Crystal; Case; Method; Remark; O 1s BE shift (initial state only) vs. mean O BE of the defect-free film [eV]; Initial-state contribution to the O 1s binding energy shift, referenced to the same atom with no defect present [eV]
amorphous InGaZnO4; "O atom (bonded to 2 In and 2 Ga; 2.61 Å from the defect) at an O vacancy holding one H (charge +1; as H on metal; the missing O was bonded to 1 In, 1 Ga and 1 Zn; nearest metals Ga at 2.0 Å, In at 2.3 Å, Zn at 2.5 Å, Ga at 2.8 Å and Ga at 3.2 Å)"; r2SCAN meta-GGA; "not checked against measurements; a learned potential made the glass; without the cell's charged background, about 0.2 eV higher per unit of positive charge; with the core hole its sign may differ"; 0.65; 0.02